Ge4SSe2Te in No. 6 (ε_[010] = +1%, uniaxial) was studied in HSE06@PBE, where its calculated smallest direct gap equals 0.849 eV.
Within PET-OMat-S (machine-learned potential), Ru3IrCo3 in No. 156 is found to have a formation energy of 0.08 eV per atom.
Within PBEsol+D3(BJ), β-Li3N in No. 194 is found to have a calculated band gap of 1.17 eV. Experiment gives Li3N (P6/mmm) a band gap of 2.2 eV (300 K).
beta-SiC (ε_[110] = +1.5%, uniaxial) was studied in DFT (PBE) (remark: doubtful: the result may have an error that comes from the set-up or the analysis), where its mean electron effective mass equals 0.30 electron masses. When unstrained SiC (zincblende, F-43m) is measured, the electron mass is 0.31 m_e.
Within DFT (PBE), BaTiTe3 in No. 194 ((0001) plane strained biaxially by +2%) is found to have a density of states within about 0.2 eV of the Fermi level of 0.460 states/eV per atom, an energy relative to the unstrained cell of 4.954 meV/atom and a mean in-plane stress, positive in tension of 1.190 GPa.
Within DFT (PBE), Li2Ni3SbO8 in No. 166 ((0001) plane strained biaxially by +3%) is found to have a net magnetic moment of 0.21 μB per atom.
Ga3Al2Sb2As3 in No. 160 was studied in DFT (PBE), where its calculated band gap equals 0.00 eV.
MnCoPd2 in No. 47 (ε_[001] = +1%, uniaxial) was studied in LAK (remark: doubtful: the cells may be in different spin or electronic states, so their differences needn't come from the stated change), where its net magnetic moment equals 1.67 μB per atom.
TiNbCo4 in F-43m was studied in MACE-MPA-0 (machine-learned potential) (remark: without LO-TO splitting), where its highest zone-center phonon frequency equals 345 cm⁻¹.
Mg6CoNi2 in No. 3 was studied in DFT (PBEsol), where its density of states within about 0.4 eV of the Fermi level equals 0.650 states/eV per atom, its spin polarisation near the Fermi level equals -24.54 % and its largest spin moment on one atom equals 0.846 μB.
Within r²SCAN0+SOC, ordered ZnSe0.5Te0.5 in No. 160 is found to have a calculated band gap of 2.07 eV. Measurements on ZnSe0.5Te0.5 (alloy, F-43m) find a band gap of 2.3 eV.
Within r2SCAN meta-GGA, Cs2AuBiBr6 in No. 123 (at p = 2 GPa) (remark: doubtful) is found to have a density of states within about 0.2 eV of the Fermi level of 0.135 states/eV per atom.
MgPb2TeO6 in Fm-3m (+1% biaxial strain in the (001) plane, other dimensions held) was studied in CHGNet 0.3.0 (machine-learned potential), where its energy relative to the unstrained cell equals 1.952 meV/atom and its mean in-plane stress, positive in tension equals 2.281 GPa.
Within HSE06@PBE, ordered In0.5Al0.5N in No. 156 (ε_[1-100] = +1.5%, uniaxial) is found to have a calculated band gap of 2.04 eV. As measured, In0.5Al0.5N (alloy, wurtzite, P63mc) has an optical gap of 2.56 eV (film, sputtered on sapphire, degenerate n-type 10^20-10^21 cm-3, Burstein-Moss shifted).
Within rigid-ion Morse (force field), Ba2ZrTiO6 in No. 225 ((001) plane strained biaxially by +1%) is found to have a volume of 13.9 Å³ per atom.
Within DFT (PBEsol), Hf3CN2 in No. 71 (at the lattice parameters of Nb3CN2) is found to have a density of states within about 0.2 eV of the Fermi level of 0.243 states/eV per atom.